{"formula": "AsTeO5", "sg": "C2/c", "xc": "r²SCAN", "4s-projected local density of states at the Fermi level per eV per arsenic atom": 0.005, "4p-projected local density of states at the Fermi level per eV per arsenic atom": 0.016, "5s-projected local density of states at the Fermi level per eV per tellurium atom": 0.13, "5p-projected local density of states at the Fermi level per eV per tellurium atom": 0.023, "2p-projected local density of states at the Fermi level per eV per oxygen atom": 0.045}